Computed values

According to PBE, CuAl2-type FeGe2 (remark: not the ground state) has a net spin moment of 0.39 μ_B/atom.

According to PBEsol, EuS (110) (Fm-3m, No. 225) (12.1 Å film) has a net spin moment of 3.48 μ_B/atom.